Simulation summary

Within r2SCAN meta-GGA, tetragonal lead scandium tantalum oxide in P4/mmm, no. 123 is found to have an energy of formation of -2.58 eV per atom.